Calculated properties

1. solid Sn(C8H16NS2)2(C6H5)2 (C8H16NS2 has SMILES CCCCCCN(C)C(=S)[S-], C6H5 has SMILES [c-]1ccccc1), molecular crystal, space group C2/c, 6 formula units per primitive cell: rev-vdW-DF2 (remark: this method missed its lab check on differences between like compounds; this functional's sublimation energies depend on the pseudopotentials) sublimation energy excluding zero-point and thermal contributions 231.6 kJ mol⁻¹, ΔH_sub(298 K) estimated as ΔE_static − 2RT 226.6 kJ mol⁻¹, static sublimation energy without molecular relaxation 264.2 kJ mol⁻¹, energy of the gas-phase optimised molecule relative to the isolated molecule in its crystal conformation -32.6 kJ mol⁻¹
2. solid Ti(C13H19)2 (C13H19 has SMILES C=C(C)[CH-]C1=CCC2CC1C2(C)C), P212121 molecular crystal, primitive cell of 8 formula units: r2SCAN+rVV10//rev-vdW-DF2 (remark: the same calculation in rev-vdW-DF2 missed its lab check on differences between like compounds) sublimation energy excluding zero-point and thermal contributions 140.8 kJ mol⁻¹, ΔH_sub(298 K) estimated as ΔE_static − 2RT 135.9 kJ mol⁻¹
3. solid Co(tmeda)(C3H9SSi)2 (C3H9SSi has SMILES C[Si](C)(C)[S-]), C2/c molecular crystal with 6 formula units in the primitive unit cell: r2SCAN-D4//rev-vdW-DF2 (remark: the same calculation in rev-vdW-DF2 missed its lab check on differences between like compounds) sublimation energy excluding zero-point and thermal contributions 128.2 kJ mol⁻¹, ΔH_sub(298 K) estimated as ΔE_static − 2RT 123.2 kJ mol⁻¹, DFT-D4 dispersion term in the electronic sublimation energy 76.5 kJ mol⁻¹
4. solid Ru(C17H29)(C13H19) (C17H29 has SMILES CC(C)(C)c1cc(C(C)(C)C)[c-](C(C)(C)C)c1, C13H19 has SMILES C=C(C)[CH-]C1=CCC2CC1C2(C)C), molecular crystal, space group P212121, 4 formula units per primitive cell, hypothetical packing copied from the Fe analogue: r2SCAN-D4//rev-vdW-DF2 (remark: the same calculation in rev-vdW-DF2 missed its lab check on differences between like compounds) sublimation energy excluding zero-point and thermal contributions 119.2 kJ mol⁻¹, ΔH_sub(298 K) estimated as ΔE_static − 2RT 114.2 kJ mol⁻¹, DFT-D4 dispersion term in the electronic sublimation energy 92.9 kJ mol⁻¹
5. solid Zr(C5Me5)2H2, P21212 molecular crystal, primitive cell of 8 formula units: r2SCAN+rVV10//rev-vdW-DF2 (remark: the same calculation in rev-vdW-DF2 missed its lab check on differences between like compounds) sublimation energy excluding zero-point and thermal contributions 127.0 kJ mol⁻¹, ΔH_sub(298 K) estimated as ΔE_static − 2RT 122.1 kJ mol⁻¹
6. solid Fe(tmeda)(C6H14N3)2 (C6H14N3 has SMILES CC[N-]N=NC(C)(C)C), molecular crystal, space group Pna21, 4 formula units per primitive cell, an ordered model of a disordered crystal: r2SCAN+rVV10//rev-vdW-DF2 (remark: the same calculation in rev-vdW-DF2 missed its lab check on differences between like compounds) sublimation energy excluding zero-point and thermal contributions 135.2 kJ mol⁻¹, ΔH_sub(298 K) estimated as ΔE_static − 2RT 130.2 kJ mol⁻¹
7. process 2 ZnBr2(cr) → Zn2Br4(g), framework lattice, s.g. I41/acd, Z = 16 (primitive cell): r2SCAN-D4//rev-vdW-DF2 (remark: the same calculation in rev-vdW-DF2 missed its lab check on differences between like compounds) sublimation energy excluding zero-point and thermal contributions 191.1 kJ mol⁻¹, molar sublimation enthalpy Δ_subH_m(298 K) 186.1 kJ mol⁻¹
8. solid Mn(C5H5)(C3F4)(CO)2 (C3F4 has SMILES FC(F)=C=C(F)F), P-1 molecular crystal with 2 formula units in the primitive unit cell: r2SCAN+rVV10//rev-vdW-DF2 (remark: the same calculation in rev-vdW-DF2 missed its lab check on differences between like compounds) sublimation energy excluding zero-point and thermal contributions 107.3 kJ mol⁻¹, molar sublimation enthalpy Δ_subH_m(298 K) 101.9 kJ mol⁻¹
9. solid Cr(thd)2(bipy), molecular crystal, space group Pbcn, 4 formula units per primitive cell: r2SCAN-D4//rev-vdW-DF2 (remark: the same calculation in rev-vdW-DF2 missed its lab check on differences between like compounds) sublimation energy excluding zero-point and thermal contributions 152.7 kJ mol⁻¹, ΔH_sub(298 K) estimated as ΔE_static − 2RT 147.7 kJ mol⁻¹, DFT-D4 dispersion term in the electronic sublimation energy 117.0 kJ mol⁻¹
10. solid Cr(tBu-amd)2(C4H6N3) (C4H6N3 has SMILES Cc1n[n-]c(C)n1), C2/c molecular crystal with 2 formula units in the primitive unit cell: PBE0-D4//rev-vdW-DF2 (remark: the same calculation in rev-vdW-DF2 missed its lab check on differences between like compounds) sublimation energy excluding zero-point and thermal contributions 124.1 kJ mol⁻¹, molar sublimation enthalpy Δ_subH_m(298 K) 119.3 kJ mol⁻¹, DFT-D4 dispersion term in the electronic sublimation energy 142.1 kJ mol⁻¹
11. Fe(C11H18NS)(C5H5) as a crystalline solid, molecular solid with P21/c symmetry, 4-formula-unit primitive cell, idealized ordered version of a disordered crystal: PBE0-D4//rev-vdW-DF2 (remark: the same calculation in rev-vdW-DF2 missed its lab check on differences between like compounds) sublimation energy excluding zero-point and thermal contributions 103.4 kJ mol⁻¹, ΔH_sub(298 K) estimated as ΔE_static − 2RT 98.4 kJ mol⁻¹, DFT-D4 dispersion term in the electronic sublimation energy 117.3 kJ mol⁻¹
12. solid Zr(C5H9N2)4 (C5H9N2 has SMILES CC(=N)C=C(C)[NH-]), P21/c molecular crystal with 8 formula units in the primitive unit cell: r2SCAN+rVV10//rev-vdW-DF2 (remark: the same calculation in rev-vdW-DF2 missed its lab check on differences between like compounds) sublimation energy excluding zero-point and thermal contributions 179.6 kJ mol⁻¹, ΔH_sub(298 K) estimated as ΔE_static − 2RT 174.6 kJ mol⁻¹